crystal, symmetry, theory, result
Li2CdSiTe4, I-4, MACE-MPA-0 (machine-learned potential), polycrystalline shear modulus in the Voigt-Reuss-Hill approximation 10.29 GPa; modulus of elasticity (Hill average) 27.04 GPa; elastic constant C11 34.59 GPa; elastic constant C12 16.44 GPa; elastic constant C13 21.05 GPa; elastic constant C33 32.18 GPa
Hf1 Mo1 O8 Ti2, P2, PET-OMat-S (machine-learned potential), "polycrystalline shear modulus in the Voigt-Reuss-Hill approximation 46.76 GPa; modulus of elasticity (Hill average) 128.8 GPa; νH 0.378; speed of sound (longitudinal, polycrystalline) 6.635 km s⁻¹; transverse wave speed cT in a polycrystalline solid 2.942 km s⁻¹; Debye temperature (elastic) 423.0 K"
Co1 Ni1 Ru1 Si6, I4mm, SevenNet-l3i5 (machine-learned potential), polycrystalline shear modulus in the Voigt-Reuss-Hill approximation 31.58 GPa; modulus of elasticity (Hill average) 89.28 GPa; elastic constant C11 203.1 GPa; elastic constant C12 141.2 GPa; elastic constant C13 168.5 GPa; elastic constant C33 195.3 GPa
As1 In1 Pd2, Pmn2_1, PET-OMat-S (machine-learned potential), "polycrystalline shear modulus in the Voigt-Reuss-Hill approximation 35.23 GPa; modulus of elasticity (Hill average) 95.30 GPa; νH 0.353; speed of sound (longitudinal, polycrystalline) 4.112 km s⁻¹; transverse wave speed cT in a polycrystalline solid 1.962 km s⁻¹; Debye temperature (elastic) 249.5 K"